Computed values

- Ag$_2$Bi$_2$Sr (P4/nmm), (100) facet, 9.5 Å thin film: SG4 (remark: doubtful: it includes the strain energy of another functional's geometry) γ$_{surf}$ 0.61 J/m²